Computed values

* Si3Ge2C (Cmc21, orthorhombic): GFN1-xTB (tight binding) incompressibility 111 GPa
* In2GaAsSb2 (I-4m2, tetragonal), Al(In) center, 1 in 10: PBEsol ΔE_sub -0.2 eV
* IrCo2Pt (R-3m): HSE06 magnetic moment 1.0 Bohr magnetons per atom
* KYIn2Cl6 (R3, rhombohedral), Ti(Y) center, 1 in 4: DD-r2SCANH (remark: doubtful) calculated widest gap in the density of states around EF 4.396 eV